First-principles data

Compound; Space group; System; Theory; Result; experiment
InNb2C MAX phase; -; +1.5% (11-20) biaxial strain; revTPSS; calculated E_gap 0.00 eV; unstrained InNb2C (P63/mmc): band gap = 0 eV (a metal, no gap)
Ni3Pt3Fe2; #65; external pressure of 20 GPa; DFT-PBE; "D(E) averaged from about 0.2 eV below to about 0.2 eV above E_F 0.806 states/eV per atom; spin polarization P close to the Fermi level -52.52 %; largest single-site spin moment (m_max) 2.978 Bohr magnetons"; -
WNb; #65; -; DFT-PBE; cell volume per atom 16.9 Å³/atom; -
Ni12FeMn3; #123; +1.5% (001) biaxial strain; SevenNet-l3i5 (machine-learned potential); "elastic strain energy 2.851 meV per atom; average in-plane stress (tensile positive) 2.636 GPa"; -